DFT results

* rhombohedral Na2TaBiO6 (space group R3, No. 146), ε_biax = +0.8% in the (10-10) plane: HSE06 calculated band gap 2.63 eV